Computed values

At the r2SCAN+rVV10 level, a free-standing (001) film of 6 cation layers cut from monoclinic (P21/c) Hf0.5Zr0.5O2 (Hf and Zr in alternate planes, at -1.5% biaxial strain, bare) (remark: not checked against measurements; the k-mesh can miss a band edge) shows an electron affinity from the bulk band edge for the surface with the higher vacuum level of 3.54 eV and a depth of the bulk conduction band minimum below vacuum on the lower-vacuum-level side of 3.42 eV.